formula & symmetry & case & theory & result \\
\hline
Pb₄Ni₂Pt & R3̄m, No. 166 & same cell size and shape as PtNi₂Sn₄ & r²SCAN & mean density of states in a window of roughly ±0.2 eV centred on E_F 0.382 states/eV per atom \\
Co3Ni4 & I4/mmm & - & r²SCAN & mean density of states in a window of roughly ±0.2 eV centred on E_F 0.891 states/eV per atom; spin polarization near the Fermi level -71.68 %; largest on-site spin moment 1.912 Bohr magnetons \\
CuRhNb₄ & Cmmm, No. 65 & - & PET-MAD-S 1.6 (machine-learned potential) & heat of formation -0.10 eV per atom \\
Mo₂VZrN₄ & P1̄, No. 2 & - & GGA-PBEsol & bulk modulus 327 GPa \\